{"compound": "Sr2Sc2O5", "space_group": "#12", "method": "DFT-HSE06", "unit-cell parameter a [Å]": 11.53, "unit-cell parameter b [Å]": 4.126, "lattice parameter c [Å]": 6.097, "ρ [g/cm3]": 4.299, "mean nearest-neighbour distance [Å]": 2.109, "angle β between the conventional lattice vectors a and c [degrees]": 113.2}
{"compound": "ScBrI2", "space_group": "#12", "method": "HSE06+D3", "unit-cell parameter a [Å]": 13.45, "unit-cell parameter b [Å]": 5.743, "lattice parameter c [Å]": 7.988, "ρ [g/cm3]": 4.308, "mean nearest-neighbour distance [Å]": 2.765, "angle β between the conventional lattice vectors a and c [degrees]": 108.8}
{"compound": "ZrPtZn", "space_group": "#189", "method": "DFT-r2SCAN", "unit-cell parameter a [Å]": 7.156, "lattice parameter c [Å]": 3.528, "ρ [g/cm3]": 11.20, "mean nearest-neighbour distance [Å]": 2.682, "Zr–neighbour distance averaged over the 11 closest atoms [Å]": 2.940}
{"compound": "MgAuSb", "space_group": "#216", "method": "DFT-r2SCAN", "unit-cell parameter a [Å]": 6.472, "ρ [g/cm3]": 8.404, "mean nearest-neighbour distance [Å]": 2.803, "Au–neighbour distance averaged over the 8 closest atoms [Å]": 2.803}
{"compound": "TiNbV2N4", "space_group": "#156", "method": "DFT-r2SCAN", "unit-cell parameter a [Å]": 3.486, "lattice parameter c [Å]": 8.335, "ρ [g/cm3]": 5.656, "mean nearest-neighbour distance [Å]": 1.994}
{"compound": "Te2Se", "space_group": "#186", "system": "under an applied pressure of 6 GPa", "method": "r2SCAN+D3(BJ)", "unit-cell parameter a [Å]": 3.928, "lattice parameter c [Å]": 11.93, "ρ [g/cm3]": 6.962, "mean nearest-neighbour distance [Å]": 2.860, "shortest Se nearest-neighbour distance [Å]": 2.812, "first-shell Se bond distance (max.) [Å]": 2.812}
{"compound": "CsInBr2", "space_group": "#15", "method": "DFT-r2SCAN", "unit-cell parameter a [Å]": 10.53, "unit-cell parameter b [Å]": 9.538, "lattice parameter c [Å]": 8.151, "ρ [g/cm3]": 3.998, "mean nearest-neighbour distance [Å]": 3.100, "angle β between the conventional lattice vectors a and c [degrees]": 124.2}
{"compound": "LiZn2GaS4", "space_group": "#121", "system": "under an applied pressure of 15 GPa", "method": "DFT-r2SCAN", "unit-cell parameter a [Å]": 5.146, "lattice parameter c [Å]": 10.06, "ρ [g/cm3]": 4.183, "mean nearest-neighbour distance [Å]": 2.201, "shortest S nearest-neighbour distance [Å]": 2.190, "first-shell S bond distance (max.) [Å]": 2.228}
{"compound": "Sb2Se3", "space_group": "#11", "method": "DFT-PBEsol", "remark": "doubtful", "unit-cell parameter a [Å]": 6.833}
{"compound": "Al2PAs", "space_group": "P3m1", "system": "at 2 GPa", "method": "DFT-r2SCAN", "unit-cell parameter a [Å]": 3.902, "lattice parameter c [Å]": 6.417, "ρ [g/cm3]": 3.137, "mean nearest-neighbour distance [Å]": 2.377, "shortest Al nearest-neighbour distance [Å]": 2.361, "first-shell Al bond distance (max.) [Å]": 2.442}
{"compound": "SrCuO6I", "space_group": "P312", "system": "+0.75% uniaxial strain along [1-100]", "method": "DFT-HSE06", "unit-cell parameter a [Å]": 5.129, "lattice parameter c [Å]": 5.399, "ρ [g/cm3]": 5.076, "mean nearest-neighbour distance [Å]": 1.957, "shortest Sr nearest-neighbour distance [Å]": 2.530, "first-shell Sr bond distance (max.) [Å]": 2.532}
{"compound": "BiAsSe", "space_group": "#12", "method": "r2SCAN+D3(BJ)", "unit-cell parameter a [Å]": 5.751, "unit-cell parameter b [Å]": 5.662, "lattice parameter c [Å]": 10.12, "ρ [g/cm3]": 7.314, "mean nearest-neighbour distance [Å]": 2.670, "angle β between the conventional lattice vectors a and c [degrees]": 90.25}
{"compound": "Hf2WPd", "space_group": "#65", "method": "DFT-r2SCAN", "unit-cell parameter a [Å]": 4.689, "unit-cell parameter b [Å]": 4.693, "lattice parameter c [Å]": 6.599, "ρ [g/cm3]": 14.80, "mean nearest-neighbour distance [Å]": 2.853, "W–neighbour distance averaged over the 8 closest atoms [Å]": 2.840}
{"compound": "TeAsCl", "space_group": "#156", "method": "HSE06+D3", "unit-cell parameter a [Å]": 3.877, "lattice parameter c [Å]": 6.175, "ρ [g/cm3]": 4.917, "mean nearest-neighbour distance [Å]": 2.745}
{"compound": "LaPdMnGe2", "space_group": "#119", "method": "DFT-PBEsol", "unit-cell parameter a [Å]": 4.238, "lattice parameter c [Å]": 10.40, "ρ [g/cm3]": 7.917, "mean nearest-neighbour distance [Å]": 2.654, "shortest La nearest-neighbour distance [Å]": 3.254, "first-shell La bond distance (max.) [Å]": 3.355}
{"compound": "BaB2GeO6", "space_group": "R-3", "system": "+0.75% uniaxial strain along [0001]", "method": "DFT-r2SCAN", "unit-cell parameter a [Å]": 4.843, "lattice parameter c [Å]": 17.40, "ρ [g/cm3]": 4.617, "mean nearest-neighbour distance [Å]": 1.561, "shortest B nearest-neighbour distance [Å]": 1.376, "first-shell B bond distance (max.) [Å]": 1.376}